Simulation summary

amorphous-phase InGaZnO$_{4}$, O atom (bonded to 2 Ga and 1 Zn; 2.84 Å from the defect) at an O vacancy (charge +2; the missing O was bonded to 1 In, 1 Ga and 1 Zn; nearest metals In at 1.7 Å, Zn at 2.1 Å, Zn at 3.0 Å, Ga at 3.1 Å and Ga at 3.4 Å); r2SCAN meta-GGA (remark: not checked against measurements; a learned potential made the glass; includes a lasting rearrangement of the glass; without the cell's charged background, about 0.2 eV higher per unit of positive charge; with the core hole its sign may differ); initial-state O 1s binding-energy shift (relative to its element's mean in the defect-free film): -0.04 eV; initial-state O 1s binding-energy shift (relative to the same atom without the defect): -0.03 eV